crystal & symmetry & system & functional & magnetic moment [μB per atom] \\
\hline
TiTaO4 & Cmmm & (010) surface, 6.7 Å film & GGA-PBEsol & 0.15 \\